A C atom (bonded to 3 H and N; one of 4 alike) of intact adsorbed SiH2(NMe2)2 on Ir(111) with one fcc-bound O atom per four top-layer Ir atoms (2×2 periodicity) (areal coverage of 0.98 per square nanometer) was studied in r2SCAN+rVV10 (remark: at best metastable, as a reacted form is lower), where its shortest bond length C-H equals 1.09 Å, its longest bond length C-H equals 1.10 Å, its bond length C-N equals 1.46 Å and its height above the adsorbate-free surface's top heavy atom equals 2.2 Å.